Computed values

Crystal  System  Theory  Remark  Result
(110) facet of CoSi$_{2}$, Co/Si-terminated, with adsorbed CHC  surface cell area 1.21 nm²  optB88-vdW//rev-vdW-DF2  not checked against measurements; lies above a mixture of thinner and denser layers in rev-vdW-DF2  E$_{f}$ per adsorbate at 7.4 nm⁻² (average, referenced to CH$_{4}$(g) and H$_{2}$(g)) 3.56 eV; E$_{f}$ per adsorbate at 8.2 nm⁻² (average, referenced to CH$_{4}$(g) and H$_{2}$(g)) 3.66 eV
NH$_{2}$ on Ru(0001)  surface cell area 1.02 nm²  r2SCAN+rVV10//rev-vdW-DF2  lies above a mixture of thinner and denser layers in rev-vdW-DF2  E$_{f}$ per adsorbate at 5.9 nm⁻² (average, referenced to NH$_{3}$(g) and H$_{2}$(g)) -0.71 eV
CHC overlayer on tetragonal MoSi$_{2}$(110) (mixed Mo/Si termination)  surface cell area 1.25 nm²  rev-vdW-DF2  not checked against measurements; the surface itself rearranges  E$_{f}$ per adsorbate at 5.6 nm⁻² (average, referenced to CH$_{4}$(g) and H$_{2}$(g)) 3.19 eV; E$_{f}$ per adsorbate at 6.4 nm⁻² (average, referenced to CH$_{4}$(g) and H$_{2}$(g)) 3.38 eV; E$_{f}$ per adsorbate at 8.8 nm⁻² (average, referenced to CH$_{4}$(g) and H$_{2}$(g)) 3.73 eV
overlayer of NH$_{2}$ on Si-terminated C49-TiSi$_{2}$(021) (a < c < b setting)  surface cell area 1.36 nm²  optB88-vdW//rev-vdW-DF2  not checked against measurements  E$_{f}$ per adsorbate at 0.7 nm⁻² (average, referenced to NH$_{3}$(g) and H$_{2}$(g)) -1.40 eV; E$_{f}$ per adsorbate at 3.7 nm⁻² (average, referenced to NH$_{3}$(g) and H$_{2}$(g)) -1.06 eV; E$_{f}$ per adsorbate at 5.2 nm⁻² (average, referenced to NH$_{3}$(g) and H$_{2}$(g)) -0.91 eV; E$_{f}$ per adsorbate at 7.4 nm⁻² (average, referenced to NH$_{3}$(g) and H$_{2}$(g)) -0.76 eV
atomic F adlayer on Al/Co-terminated CoAl(110)  surface cell area 0.91 nm²  RPBE//rev-vdW-DF2  not checked against measurements; the surface itself rearranges; the program warned about an electronic state  E$_{f}$ per adsorbate at 11.0 nm⁻² (average, referenced to F$_{2}$(g)) -3.28 eV
adlayer of EtCp on Rh(211)  surface cell area 1.78 nm²  optB88-vdW//rev-vdW-DF2  not checked against measurements  E$_{f}$ per adsorbate at 0.6 nm⁻² (average, referenced to CH$_{4}$(g) and H$_{2}$(g)) 4.47 eV; E$_{f}$ per adsorbate at 1.1 nm⁻² (average, referenced to CH$_{4}$(g) and H$_{2}$(g)) 4.47 eV; E$_{f}$ per adsorbate at 1.7 nm⁻² (average, referenced to CH$_{4}$(g) and H$_{2}$(g)) 4.54 eV; E$_{f}$ per adsorbate at 2.2 nm⁻² (average, referenced to CH$_{4}$(g) and H$_{2}$(g)) 4.60 eV; E$_{f}$ per adsorbate at 2.8 nm⁻² (average, referenced to CH$_{4}$(g) and H$_{2}$(g)) 4.98 eV; E$_{f}$ per adsorbate at 3.4 nm⁻² (average, referenced to CH$_{4}$(g) and H$_{2}$(g)) 5.36 eV
an adlayer of CHC on Ni/Si-terminated NiSi(010) (axes b < a < c)  1.16 nm² cell  RPBE//rev-vdW-DF2  not checked against measurements; the surface itself rearranges  E$_{f}$ per adsorbate at 10.4 nm⁻² (average, referenced to CH$_{4}$(g) and H$_{2}$(g)) 4.27 eV
layer of adsorbed methylcyclopentadienyl on Pt(111)  surface cell area 1.29 nm²  optB88-vdW//rev-vdW-DF2  not checked against measurements; a forced packing, past saturation  E$_{f}$ per adsorbate at 3.9 nm⁻² (average, referenced to CH$_{4}$(g) and H$_{2}$(g)) 5.68 eV
Al(CH$_{3}$) on Ir(111)  surface cell area 1.03 nm²  RPBE//rev-vdW-DF2  not checked against measurements; a forced packing, past saturation  E$_{form}$ per adsorbate (mean, 11.6 nm⁻², reference states Al(s), CH$_{4}$(g), H$_{2}$(g)) 0.06 eV
NH on Mo(111)  surface cell area 1.2 nm²  rev-vdW-DF2  the surface itself rearranges  E$_{f}$ per adsorbate at 9.2 nm⁻² (average, referenced to NH$_{3}$(g) and H$_{2}$(g)) -0.84 eV; E$_{f}$ per adsorbate at 11.6 nm⁻² (average, referenced to NH$_{3}$(g) and H$_{2}$(g)) -0.75 eV; E$_{f}$ per adsorbate at 12.5 nm⁻² (average, referenced to NH$_{3}$(g) and H$_{2}$(g)) -0.65 eV; E$_{f}$ per adsorbate at 17.5 nm⁻² (average, referenced to NH$_{3}$(g) and H$_{2}$(g)) -0.26 eV; E$_{f}$ per adsorbate at 19.1 nm⁻² (average, referenced to NH$_{3}$(g) and H$_{2}$(g)) -0.14 eV
(111) facet of Al$_{3}$Sc, Al/Sc-terminated, with adsorbed NH  surface cell area 1.16 nm²  r2SCAN+rVV10//rev-vdW-DF2  not checked against measurements; the surface itself rearranges  E$_{f}$ per adsorbate at 13.8 nm⁻² (average, referenced to NH$_{3}$(g) and H$_{2}$(g)) -1.13 eV
CN* on Al-terminated θ-CuAl$_{2}$(001)  surface cell area 1.46 nm²  RPBE//rev-vdW-DF2  not checked against measurements; the surface itself rearranges; lies above a mixture of thinner and denser layers in rev-vdW-DF2  average formation energy ΔE$_{form}$ per adsorbed species at 5.5 adsorbates/nm², with gaseous CH$_{4}$, NH$_{3}$ and H$_{2}$ as references 2.76 eV; average formation energy ΔE$_{form}$ per adsorbed species at 8.2 adsorbates/nm², with gaseous CH$_{4}$, NH$_{3}$ and H$_{2}$ as references 3.01 eV
atomic Br adlayer on Hf/N-terminated HfN(100)  surface cell area 1.03 nm²  r2SCAN+rVV10//rev-vdW-DF2  not checked against measurements; lies above a mixture of thinner and denser layers in rev-vdW-DF2; the program warned about an electronic state  E$_{f}$ per adsorbate at 6.8 nm⁻² (average, referenced to Br$_{2}$(g)) -3.03 eV
OH/ZrSi$_{2}$(021) adlayer (Si-terminated substrate, axes c < a < b)  surface cell area 0.92 nm²  optB88-vdW//rev-vdW-DF2  not checked against measurements; lies above a mixture of thinner and denser layers in rev-vdW-DF2  E$_{f}$ per adsorbate at 6.6 nm⁻² (average, referenced to H$_{2}$O(g) and H$_{2}$(g)) -1.24 eV
an adlayer of SiH3 on Si/Ti-terminated Ti5Si3(0001)  1.44 nm² cell  rev-vdW-DF2  not checked against measurements; the program warned about an electronic state  E$_{f}$ per adsorbate at 0.7 nm⁻² (average, referenced to SiH$_{4}$(g) and H$_{2}$(g)) -2.10 eV; E$_{f}$ per adsorbate at 2.8 nm⁻² (average, referenced to SiH$_{4}$(g) and H$_{2}$(g)) -1.77 eV; E$_{f}$ per adsorbate at 3.5 nm⁻² (average, referenced to SiH$_{4}$(g) and H$_{2}$(g)) -1.54 eV; E$_{f}$ per adsorbate at 6.3 nm⁻² (average, referenced to SiH$_{4}$(g) and H$_{2}$(g)) -1.04 eV
an adlayer of MeCp on Si-terminated PtSi(011) (axes b < a < c)  1.58 nm² cell  r2SCAN+rVV10//rev-vdW-DF2  not checked against measurements  E$_{f}$ per adsorbate at 0.6 nm⁻² (average, referenced to CH$_{4}$(g) and H$_{2}$(g)) 5.64 eV; E$_{f}$ per adsorbate at 1.3 nm⁻² (average, referenced to CH$_{4}$(g) and H$_{2}$(g)) 5.64 eV; E$_{f}$ per adsorbate at 1.9 nm⁻² (average, referenced to CH$_{4}$(g) and H$_{2}$(g)) 5.67 eV; E$_{f}$ per adsorbate at 2.5 nm⁻² (average, referenced to CH$_{4}$(g) and H$_{2}$(g)) 5.70 eV; E$_{f}$ per adsorbate at 3.2 nm⁻² (average, referenced to CH$_{4}$(g) and H$_{2}$(g)) 5.94 eV; E$_{f}$ per adsorbate at 5.1 nm⁻² (average, referenced to CH$_{4}$(g) and H$_{2}$(g)) 6.33 eV